DFT results

amorphous InGaZnO4 of low density (5.24 g/cm³), O atom (bonded to 2 In, 1 Ga and 1 Zn; 3.17 Å from the defect) (the lower in coupling of 2 such) at an O vacancy (charge +2; the missing O was bonded to 2 Ga and 1 Zn; nearest metals Zn at 2.3 Å, Ga at 2.5 Å, Ga at 2.7 Å, In at 3.3 Å and Ga at 3.8 Å) by LAK on r²SCAN geometries (remark: such values missed their lab check; a learned potential made the glass; includes a lasting rearrangement of the glass) => ¹⁷O quadrupole coupling constant (C_Q) -3.27 MHz